First-principles data

PBEsol on HSE06 geometries gives an N vacancy (charge 0; spin moment 1 μB; 5.8 Å into the amorphous Si3N4 from the interface; nearest its centre are Si at 1.7 Å, Si at 1.8 Å and N at 2.5 Å) in a stack of SiO2 on Si3N4 (remark: atoms' shifts narrowly missed their lab check; one small model of the interface; atoms move off their sites) an initial-state N 1s binding energy shift due to the defect, for a single atom 2.9 Å from the defect centre of 0.04 eV, an initial-state Si 2p binding energy shift due to the defect, for a single atom 3.0 Å from the defect centre of -0.12 eV, an initial-state N 1s binding energy shift due to the defect, for a single atom 3.0 Å from the defect centre of -0.06 eV, an initial-state N 1s binding energy shift due to the defect, for a single atom 3.1 Å from the defect centre of -0.15 eV, an initial-state Si 2p binding energy shift due to the defect, for a single atom 3.2 Å from the defect centre of -0.12 eV and a mean defect-induced chemical shift of the nitrogen 1s binding energy (initial state, 2 atoms, lower-valued of 2 environments at 3.3 Å from the defect centre) of -0.25 eV.
PBEsol on r2SCAN geometries gives an N vacancy (in the electrode's outer plane; nearest its centre are Ti at 2.1 Å, Ti at 2.3 Å and Ti at 2.3 Å) in a stack of amorphous HfO2 between TiN(001) electrodes (remark: atoms' shifts narrowly missed their lab check; one small model of the interface; the stack has a lower, rebuilt form) a mean defect-induced chemical shift of the nitrogen 1s binding energy (initial state, 2 atoms, lower-valued of 2 environments at 3.0 Å from the defect centre) of 0.04 eV, a change in N 1s binding energy on introducing the defect (initial-state model, single atom, higher in value of 2 kinds of site 3.0 Å from the defect centre) of 0.13 eV, an initial-state O 1s binding energy shift due to the defect, for a single atom 3.0 Å from the defect centre of 0.10 eV and an initial-state O 1s binding energy shift due to the defect, for a single atom 3.3 Å from the defect centre of 0.09 eV.